Calculated properties

We ran r²SCAN on near-interface N vacancy in Al2O3/Al0.25Ga0.75N(0001) (Al0.25Ga0.75N side of interface 1, 4.0 Å in, Ga face (0001) against Al2O3, bonded to 2 Al + 2 Ga) (remark: one site in one model; shallow levels aren't counted) and found that its stable charge state at the VBM of Al0.25Ga0.75N is 3 e and its lowest-energy charge state with the Fermi level at the Al0.25Ga0.75N CBM is 0.00 e.

We ran TASK on an N dangling bond (backed by two Si and one Ga) near the interface of Si3N4 on the polar faces of Al0.25Ga0.75N (1.4 Å into the amorphous Si3N4 from interface 1, the metal face, (0001), of Al0.25Ga0.75N against Si3N4) (remark: one site in one model; shallow levels aren't counted) and found that its stable charge state at the VBM of Al0.25Ga0.75N is 0.00 e and its lowest-energy charge state with the Fermi level at the Al0.25Ga0.75N CBM is -1 e.

When a Ga dangling bond (backed by three N) with added H near the interface of SiO2 on the polar faces of Al0.25Ga0.75N (in Al0.25Ga0.75N, 0.5 Å from the metal-polar Al0.25Ga0.75N(0001)/SiO2 interface (no. 1)) is calculated with TASK (remark: one site in one model; shallow levels aren't counted; a lower structure may be missing; the passivant doesn't stay bonded at the defect; the defect moves or rebonds away from this site), the stable charge state at the VBM of Al0.25Ga0.75N is 2 e and the lowest-energy charge state with the Fermi level at the Al0.25Ga0.75N CBM is 0.00 e.